Simulation summary

BEEF-vdW on rescaled rev-vdW-DF2 geometries gives substitutional C on one Al site 2.9 Å below the Al-terminated NiAl(100) surface (remark: the same calculation in rev-vdW-DF2 missed its lab check on pure metals; the clean slab may be magnetic; metastable, as a structure with a displaced host atom lies lower) a substitution energy (C taken from gaseous CH4 minus 2 H2, Al returned to solid Al) of 5.11 eV.

RPBE on r2SCAN geometries predicts that silicon in place of an palladium atom in amorphous Pd80Si20 (averaged over sites) (remark: not checked against measurements; a learned potential made the glass) has a substitution energy (against bulk Si and bulk Pd) of -0.28 eV.